* Ir(CH3C(O)CC(CH3)O)(acac)2 adsorbed on Ir(211), acac: acetylacetonate: RPBE//rev-vdW-DF2 (remark: the same calculation in rev-vdW-DF2 missed its lab check) reaction energy to form it from solid iridium and gaseous CH4, H2O and H2 20.12 eV
* (100)-(2×1) Si0.5Ge0.5 with one H on each dimer atom, etch step (*Si)GeF3 + HF(g) → *SiH + GeF4(g) (HF breaking the last Ge-Si back bond; once the site has reacted with 2 HF), initial bond lengths at one Ge site: Ge–F 1.72, 1.74, 1.74 Å, Ge–Si 2.39 Å, cell area 1.22 nm²: r2SCAN+rVV10 (remark: this method missed its lab check on barriers; a lower path may exist; one random arrangement of the alloy) activation energy from the adsorbed state 2.00 eV, ΔE_TS (relative to the separated reactants) 1.58 eV, backward barrier from the adsorbed product state 1.68 eV
* F-terminated amorphous HfO2 (6.7 F nm⁻²), C atom (bonded to 2 C and N) of intact adsorbed aniline, adsorbate coverage of 0.84 per nm²: r2SCAN on r2SCAN+rVV10 geometries (remark: one small patch, and a learned potential made the glass; the surface is metastable, as it has a lower form) Bader charge on C in the ground state 0.24 e, atoms-in-molecules (AIM) charge on C with the core vacancy present and its charge counted -0.86 e, increase in the adsorbate's Bader electron population with the core hole (an overestimate of the charge transfer) 0.12
* α-Al2O3 [R-3c], Ca on Al's site, net spin 1 μB at charge 0 and 0 μB at charge -1: HSE06 (remark: such energies were too low in their lab check) vertical transition energy for radiative electron capture, initial charge state 0 5.43 eV, E_opt (vertical), hole photoionization to the valence band from charge 0 2.68 eV
* a single Cu adatom at an A step (with a square microfacet) of Rh(111): PBEsol distance to the nearest Rh atom at the step's foot 2.48 Å, Bader atomic charge at the step foot 0.16 e, magnitude of the Hirshfeld spin moment at the step's foot 0.00 μ_B
* hydroxylated α-cristobalite SiO2(101) (single silanols, 4.9 OH/nm²), band of the skeletal bend at Zr bonded to three Cl and two O (mixed with the torsion of OH bonded to Si; Hf-O stretch of OH bonded to Hf and Zr; one mode per cell) at the reacting site after the step Hf-O-H* + ZrCl4 → Hf-O-ZrCl3* + HCl (earlier: HfCl4 binds at O-H and loses Cl as HCl, then H2O replaces the grafted group's Cl with OH, releasing HCl (three times)), 1.6 nm² per periodic cell: r2SCAN+rVV10 (remark: the product may have lower forms) relative contribution of the named vibration to the band 27 %
* ligand-exchange intermediate for TaI5(g) + AlH3(g) → TaHI4(g) + AlH2I(g), on the singlet surface, new bonds made with the old ones still present: ωB97M-V//ωB97X-D3(BJ) (remark: not checked against measurements) enthalpy change from the free reactants at 298 K -134.8 kJ mol⁻¹
* In-Zn-O in the amorphous phase (In:Zn at. ratio 1:1), O atom (bonded to 2 In and 2 Zn; 3.40 Å from the defect) at interstitial H (charge -1; as a hydroxyl; nearest metals In at 2.7 Å, In at 2.7 Å, In at 2.9 Å, In at 3.1 Å and Zn at 3.1 Å): r2SCAN (remark: such values missed their lab check; a learned potential made the glass; it may ionize in a larger cell; metals trap two of the electrons, and in HSE06 such forms are almost never as stable as charge +1; includes a lasting rearrangement of the glass) C_Q (e²qQ/h) of ¹⁷O -2.28 MHz, η_Q 0.81
* clean (0001) facet of Ru, reaction [C4H7O2]* + HfCl4 → Cl* + [C4H7O2]HfCl3* at a full inhibitor layer of butanoic acid (bound by nPrCOOH → C4H7O2* + ½ H2; 6.3 per nm²), less one molecule per cell,, A = 1.57 nm², P = 10 Pa: transition-state theory on r2SCAN+rVV10 (remark: not checked against measurements; from a constrained structure, not a true saddle; the top may be a constrained point on the way into the layer; with estimated vibrations) log10(A / s⁻¹) for the reaction from the adsorbed state at 250 °C 12.6, log10 of the first-order rate constant for reaction of the adsorbed species, in s⁻¹, at 250 °C -1.9
* gas-phase reaction Si(tBu)(OMe)3 → Si(OMe)3 + tBu: a collision-limit estimate on PBE0-D3(BJ) (remark: not checked against measurements) upper-bound log10 k(p→∞) at 200 °C, with k in s⁻¹ -17.0, upper-bound log10 k(p→∞) at 300 °C, with k in s⁻¹ -10.5, upper-bound log10 k(p→∞) at 400 °C, with k in s⁻¹ -5.9
* (0001) face of graphite, one impact of a neutral 14 eV Ar atom, θ_i = 45° from the normal, impact parameters b_1 = 1.90 Å and b_2 = 1.47 Å (both top-layer C), T_s = 0 K, depth = 0 at the topmost host atom, negative above: r2SCAN molecular dynamics (remark: one trajectory, not a mean) potential energy gain after 1.3 fs -0.03 eV, potential energy gain after 9.2 fs 0.08 eV, potential energy gain after 17.2 fs 0.69 eV, potential energy gain after 25.5 fs 2.34 eV, potential energy gain after 34.8 fs 4.62 eV, potential energy gain after 39.1 fs 5.20 eV
* Si(111) terminated with one H per outermost Si atom, etch step (*Si)3SiF + HF(g) → (*Si)2SiF2 + *SiH (HF breaking the Si-Si back bond), 1.15 nm² slab cell: RPBE//r2SCAN+rVV10 (remark: r2SCAN+rVV10 missed its lab check on barriers) activation energy from the adsorbed state 1.98 eV, ΔE_TS (relative to the separated reactants) 1.89 eV, reverse activation barrier, E_a,rev 1.93 eV
* amorphous multicomponent oxide with In, Ga and Zn cations in a mole ratio of 3:1:2, O atom (neighbours Zn at 1.95 Å (which has 3 O), In at 2.17 Å (6 O), In at 2.20 Å (6 O), In at 2.23 Å (6 O); 2.58 Å from the defect) at interstitial H (charge 0; as H on metal; nearest metals Zn at 1.7 Å, Zn at 1.8 Å, Zn at 3.0 Å, In at 3.6 Å and In at 3.7 Å): HSE06 on r2SCAN geometries (remark: a learned potential made the glass; the structure isn't a minimum in HSE06; this form is never the stable one in HSE06) local s spin magnetization inside the PAW sphere 0.003 electrons, spin-up minus spin-down p occupancy of the atom's PAW sphere 0.108 electrons
* amorphous InGaZnO4 with a low mass density of 4.75 g cm⁻³, Ga atom (bonded to 4 O; 3.83 Å from the defect) at interstitial H (charge -1; as a hydroxyl; nearest metals Ga at 2.4 Å, In at 2.5 Å, Zn at 2.7 Å, In at 2.9 Å and In at 3.0 Å): LAK on r2SCAN geometries (remark: such values missed their lab check; a learned potential made the glass; metals trap two of the electrons, and in HSE06 such forms are almost never as stable as charge +1; the sign means little, as η is near 1) C_Q(⁷¹Ga) -12.8 MHz
* the asymmetric 33.6° grain boundary (-2 -13 5)/(-3 -3 2) (Σ33) in fcc Au: RPBE (remark: not checked against measurements) γ_GB 0.37 J m⁻²
* amorphous multicomponent oxide with In, Ga and Zn cations in a mole ratio of 2:2:1, O atom (bonded to 2 Ga and 1 Zn; 2.61 Å from the defect) at interstitial H (charge +1; as a hydroxyl; nearest metals Ga at 2.5 Å, In at 2.7 Å, Ga at 2.8 Å, Zn at 2.8 Å and In at 2.9 Å): HSE06 on r2SCAN geometries (remark: such values missed their lab check; a learned potential made the glass) C_Q (e²qQ/h) of ¹⁷O 5.76 MHz